First-principles data

r2SCAN+rVV10 run on tetragonal Cd3BeTe4 [I-42m] finished: E(VB) − E(VB−1) = 0.00 eV
r2SCAN+rVV10 run on orthorhombic SiTe2 [Ibam] finished: E(VB) − E(VB−1) = 0.34 eV
r2SCAN+rVV10 run on C5H13NO [P21/c] finished: E(VB) − E(VB−1) = 0.00 eV
r2SCAN run on LiCd2InS4 [I-42m] finished: E(VB) − E(VB−1) = 0.00 eV
r2SCAN+rVV10 run on monoclinic BaBeCl4 [P21/m] finished: E(VB) − E(VB−1) = 0.00 eV
r2SCAN run on K3NaPb2O6 [C2/m] finished: E(VB) − E(VB−1) = 0.00 eV
r2SCAN run on rhombohedral NaBa3PaO6 [R-3c] finished: E(VB) − E(VB−1) = 0.00 eV
r2SCAN run on Rb2Bi2Ga2O7 [P-3m1] finished: E(VB) − E(VB−1) = 0.00 eV
r2SCAN run on trigonal Li4P2S6 [P-3m1] finished: E(VB) − E(VB−1) = 0.01 eV
r2SCAN+rVV10 run on rhombohedral LiPbP [R-3m] finished: E(VB) − E(VB−1) = 1.24 eV
r2SCAN+rVV10 run on Fr2Ga2As2Se [C2/m] finished: E(VB) − E(VB−1) = 0.17 eV
r2SCAN+rVV10 run on orthorhombic RbSO2Br [Pmmn] finished: E(VB) − E(VB−1) = 0.00 eV
r2SCAN+rVV10 run on rhombohedral CdThBr6 [R-3] finished: E(VB) − E(VB−1) = 0.00 eV
r2SCAN run on monoclinic Y2MgPdO6 [P21/c] finished: E(VB) − E(VB−1) = 0.00 eV
r2SCAN run on orthorhombic Cs2WO4 [Pnma] finished: E(VB) − E(VB−1) = 0.00 eV
r2SCAN+rVV10 run on monoclinic C13H9N3O2 [P21] finished: E(VB) − E(VB−1) = 0.38 eV